dielectric-dependent PBE0 predicts that a film of a-Al₀.₈Be₀.₂O₁.₄ on GaN (remark: a learned potential made the glass) has a theoretical insulator gap of 7.332 eV.
DFT-HSE06 predicts that the Si₀.₇₅Ge₀.₂₅/Si(110) heterojunction with Sn on an interfacial Ge or Si site (1.19×10¹⁴ per cm²) (remark: the alloy is an ordered stand-in) has a segregation energy (from the interior of Si) of -0.02 eV, a segregation energy (from the interior of Si0.75Ge0.25) of -0.02 eV, a partition energy (inside Si0.75Ge0.25 less inside Si) of 0.01 eV and a shift of the band offsets (Si0.75Ge0.25 less Si) of 0.00 eV.
r2SCAN with hybrid band edges gives a film of a-Ga₀.₈Ti₀.₂O₁.₆ on 4H-SiC (remark: a learned potential made the glass; this method failed a lab check: barrier for electrons) an electron barrier of -0.398 eV.
r2SCAN+rVV10 with HSE06 band edges predicts that hexagonal CaP(101̄0) on cubic GaN(110) has a valence offset (film less substrate) of 1.17 eV and a conduction offset (film less substrate) of -0.81 eV.
r2SCAN+rVV10 with HSE06 band edges gives I4mm BaSrTi2O6(110) [perovskite (100)] on Pmc21 InGaN2(100) [wurtzite (11-20)] a valence offset (film less substrate) of -1.47 eV and a conduction offset (film less substrate) of 0.24 eV.
r2SCAN+rVV10 with HSE06 band edges predicts that Cmcm CrB(010) on Pnma BaI2(100) (remark: this method failed a lab check: a barrier's change between two metals on one substrate) has an electron barrier of 1.51 eV and a hole barrier of 2.39 eV.
r2SCAN with hybrid band edges gives amorphous Hf0.7La0.3O1.35N0.34 on GaN (remark: a learned potential made the glass; this method failed a lab check: barrier for electrons) an electron barrier of 1.268 eV.
r2SCAN+rVV10 gives Cu(111) on a Zr-ended ZrB₂(0001) substrate a work of separation of 4.09 J/m², a work of adhesion (at most twice the metal's surface energy) of 3.71 J/m², a contact angle of 0 degrees and a spacing of 2.40 Å.
r2SCAN with HSE06 band edges predicts that ScPd2Ga on α-Ga2O3(0001) (remark: this method failed its lab check) has an electron barrier of 0.30 eV and a hole barrier of 4.32 eV.
DFT-r2SCAN predicts that the YGa/Ge(110) contact has an interface energy of -0.89 J/m².
DFT-r2SCAN predicts that Rh2Ge on BAs(001) has an interface energy of 0.75 J/m².
r2SCAN+rVV10 gives hexagonal InN(112̄0)/cubic CrN(100) a work of separation of 1.66 J/m², a shortest distance across of 2.07 Å and an interface dipole of 0.53 eV.
r2SCAN+rVV10 with HSE06 band edges predicts that cubic Nb₃Al₂C(110)/tetragonal AlInP₂(100) [zincblende (110)] (remark: this method failed a lab check: a barrier's change between two metals on one substrate) has an electron barrier of 0.91 eV and a hole barrier of 1.28 eV.
r2SCAN+rVV10 gives rhombohedral YOF(0001)/tetragonal CuAlSe₂(101) a work of separation of 0.64 J/m², a shortest distance across of 1.71 Å and an interface dipole of -1.45 eV.
DFT-HSE06 gives F in an interfacial interstitial site of the GeO₂/Ge(001) heterostructure (1.55×10¹⁴ per cm²) (remark: a nearly equal site gives another shift; includes band bending; a lone dopant may differ; an idealized interface; this method failed its lab check) a potential step from the dopant (rise of GeO2's bands against Ge's) of 0.54 eV.
r2SCAN+rVV10 with HSE06 band edges predicts that rhombohedral Ti₅Al₂C₃(0001)/α-Ge₃N₄(101̄0) (remark: this method failed a lab check: a barrier's change between two metals on one substrate) has an electron barrier of 0.80 eV and a hole barrier of 3.03 eV.
DFT-r2SCAN gives the V₂C/ZnO(101̄0) contact an interface energy of 1.69 J/m².
r2SCAN+rVV10 predicts that P4/mmm FePt(001) on I-4 ZnGa2Se4(100) (remark: this method failed a lab check: work of separation) has a work of separation of 1.92 J/m².
DFT-HSE06 predicts that Y₃Ge₅(0001)/Ge(111) interface with Ga substituted for Ge (1.2×10¹⁴ per cm²) (remark: a coarse k-mesh; an idealized interface; the same calculation in r2SCAN failed its lab check) has a shift of the electron barrier (doped less clean) of 0.18 eV.
r2SCAN with HSE06 band edges predicts that crystalline Nb3AlN4 on amorphous HfO2 with 2 O/nm² between them (remark: a learned potential made the glass; doubtful) has a hole barrier of 3.997 eV.
r2SCAN+rVV10 predicts that hexagonal Ru(0001)/cubic K₂Se(111) has a shortest distance across of 2.72 Å and an interface dipole of 4.74 eV.
DFT-HSE06 gives Te in place of Si at the interface of Ti5Si3(10-11) on Si(001) (1.69×10¹⁴ per cm²) (remark: the contact is strongly strained; a lone dopant may differ; an idealized interface; the same calculation in r2SCAN failed its lab check) an energy relative to the main interface site (in place of Si, in the interior of Si) of 1.49 eV, an energy relative to the main interface site (in place of Si, in the third atomic layer of Si) of 0.35 eV, an energy relative to the main interface site (in place of Si, in the second atomic layer of Si) of 0.00 eV and an energy relative to the main interface site (in place of Si, in the interior of Ti5Si3) of 0.63 eV.
HSE06 + SOC predicts that the junction between AlAs and Ge₀.₉₆₈₇₅Sn₀.₀₃₁₂₅ grown on GaAs(110) has a hole barrier from the first layer into the second of -1.334 eV, a theoretical first layer's gap of 1.969 eV and a theoretical second layer's gap of 0.579 eV.
DFT-r2SCAN gives Zr substituting for Ti at the C49-TiSi₂(010)/Si(001) interface (1.69×10¹⁴ per cm²) (remark: an idealized interface; this method failed its lab check) a shift of the electron barrier (doped less clean) of 0.01 eV.
HSE06 with r2SCAN's spin-orbit shift gives a vertical ZrSSe/SiH heterostructure of monolayers (remark: unreliable, as it has next to no gap) a theoretical lower sheet's gap of 2.907 eV and a theoretical upper sheet's gap of 1.376 eV.
r2SCAN+rVV10 with HSE06 band edges gives a vertical SnSe/PbI₂ heterostructure of monolayers (remark: this method failed a lab check: barrier for holes) a hole barrier from the lower sheet into the upper of -2.107 eV.
DFT-r2SCAN gives N in place of Si at the interface of SiO2 on Si(001), graded model (1.69×10¹⁴ per cm²) (remark: another sort of site lies lower; a nearly equal site gives another shift; energies inside the insulator are largely the cost of charging the slab; an idealized interface; this method failed its lab check) an energy relative to the main interface site (in place of Si, in the interior of Si) of 1.17 eV, an energy relative to the main interface site (as an interstitial, in the interior of Si) of 1.00 eV, an energy relative to the main interface site (in place of Si, in the sixth atomic layer of Si) of 1.10 eV, an energy relative to the main interface site (in place of Si, in the third atomic layer of Si) of 0.69 eV, an energy relative to the main interface site (in place of Si, in the second atomic layer of Si) of 0.00 eV and an energy relative to the main interface site (in place of Si, in the first atomic layer of Si) of 1.24 eV.
r2SCAN+rVV10 predicts that Cr(110) on a KCl(001) substrate (remark: this method failed a lab check: a work of adhesion's change between two substrates) has a work of separation of 0.42 J/m², a work of adhesion (at most twice the metal's surface energy) of 0.42 J/m² and a contact angle of 150 degrees.
DFT-r2SCAN gives crystalline WN on a-HfSiO₄, interfacial oxygen 7 nm⁻² (remark: a learned potential made the glass; this method failed its lab check) an effective work function of 5.612 eV.
r2SCAN+rVV10 with HSE06 band edges gives tetragonal ZnF₂(110) on cubic GaP(110) a valence offset (film less substrate) of -3.94 eV and a conduction offset (film less substrate) of 0.00 eV.
r2SCAN+rVV10 predicts that hexagonal NbN(101̄0)/trigonal TiS₂(0001) has a shortest distance across of 3.13 Å and an interface dipole of -0.36 eV.
r2SCAN+rVV10 predicts that Bi2Te2S on MoO3 (remark: unreliable, as it has next to no gap) has a binding energy of 12.08 meV/Å².